Simulation summary

(101)-oriented alpha-cristobalite SiO₂ with 4.9 Q3 Si-OH surface sites per nm², band of the O-H stretch of weakly hydrogen-bonded OH bonded to Si (4 modes per cell) at the reacting site before the step O-H* + MoOCl4 → O-MoOCl3* + HCl, A_cell = 1.6 nm²; r²SCAN+rVV10; mean bond distance of the stretching bonds: 0.968 Å; longitudinal Cartesian force constant between the bonded atoms: 47.1 eV/Å²; H···O hydrogen bond distance: 2.30 Å
Si(100)-(2×1), with one NH2 and one H on each dimer, and every NH2 on the same side of the row, band of the Si-N stretch of NH2 bonded to Si (mixed with the motion of the slab's own bonds; 4 modes per cell), 1.2 nm² cell; PBEsol; mean bond distance of the stretching bonds: 1.751 Å